amorphous InGaZnO4 (cooled at 3 K/ps), O atom (bonded to 3 In and 1 Ga at 1.98 to 2.34 Å), defect-free, quenched sample 5 by DFT (r2SCAN) (remark: such values missed their lab check; a learned potential made the glass) -> ¹⁷O C_Q -2.76 MHz, quadrupole asymmetry parameter η 0.57
freestanding (101)-oriented ZrO<sub>2</sub> thin film 4 cation layers thick, cut from the ferroelectric orthorhombic Pca2_1 phase, polar c axis, 37 Å² surface cell with 3 H<sub>2</sub>O adsorbed per face and 1 H⁺ moved from the P+ face to the P− face by LDA on r2SCAN+rVV10 geometries (remark: not checked against measurements) -> surface energy per unit area (mean of both faces, relative to the crystal and free H2O at 0 K) -0.44 J/m², energy measured from the monoclinic (P21/c) bulk and a reservoir of free H<sub>2</sub>O at 0 K -216.1 meV per cation, bulk energy of the parent phase with respect to monoclinic P21/c bulk 40.1 meV per cation, energy change per cell on H<sub>2</sub>O uptake, relative to the bare film (negative if favourable) -10.524 eV
free-standing 1T-PtSe<sub>2</sub> ML with SH in place of one Se atom by dielectric-dependent range-separated hybrid r2SCAN (remark: such values missed their lab check) -> (+/0) level relative to the valence band maximum 1.24 eV, (+/0) level's depth below the conduction band minimum 1.24 eV, (+1/0) transition level referenced to vacuum -5.21 eV, (0/-) level relative to the valence band maximum 1.80 eV, (0/-) level's depth below the conduction band minimum 0.67 eV, (0/-1) transition level referenced to vacuum -4.64 eV
AlH2F adsorbed on Al/Rh-terminated RhAl(110) by optB88-vdW//rev-vdW-DF2 (remark: the same calculation in rev-vdW-DF2 missed its lab check) -> E<sub>ad</sub> (negative = bound) -2.87 eV, E<sub>form</sub> (ref. Al(s), HF(g), H<sub>2</sub>(g)) -3.54 eV